DFT results

transition-state theory on optB88-vdW//r2SCAN+rVV10 run on SiOCH model surface of methylated a-SiO₂ (2.8 Si-CH₃/nm², 1.4 OH/nm²), reaction O-H* + Ru(EtCp)2 → O-Ru(EtCp)* + EtCpH (Ru(EtCp)2 = bis(ethylcyclopentadienyl)ruthenium) at a full inhibitor layer of octylphosphonic acid (bound by OctPO3H2 + OH* → PC8H18O3* + H2O; 0.7 per nm²), 1.45 nm² cell, gas at 10 Pa (remark: not checked against measurements; one patch of a glass that a learned potential made; the slab may have a lower form; with estimated vibrations) finished: log10 of the rate constant from the adsorbed state in s⁻¹ at 250 °C = -7.9